[transition-state theory on r2SCAN+rVV10] OH-terminated α-cristobalite SiO2(101), 4.9 single SiOH/nm², reaction O-SiMe2(NMe2)* + H2 → O-SiHMe2* + HNMe2 (co-reactant's ligand exchange; following O-H* + SiMe2(NMe2)2 → O-SiMe2(NMe2)* + HNMe2; the grafted Si is bonded to one O of the surface), 1.63 nm² cell (remark: this method missed its lab check on barriers): log10 of the reaction rate per free site in s⁻¹ from the gas at 1 Torr and 100 °C = -24.3, log10 of the reaction rate per free site in s⁻¹ from the gas at 1 Torr and 200 °C = -18.4, log10 of the reaction rate per free site in s⁻¹ from the gas at 1 Torr and 300 °C = -14.6, log10 of the reaction rate per free site in s⁻¹ from the gas at 1 Torr and 400 °C = -11.9
[RPBE + harmonic transition-state theory on rescaled r2SCAN geometries and vibrations] Ni3Si (trinickel silicide) in Pm-3m, No. 221, O_i migration, under 1 bar of O2, as if the solution stayed dilute and no compound formed (remark: not checked against measurements): common logarithm of the permeability coefficient in atoms per metre per second at 100 °C = -9.2, common logarithm of the permeability coefficient in atoms per metre per second at 400 °C = 2.9, common logarithm of the permeability coefficient in atoms per metre per second at 800 °C = 8.6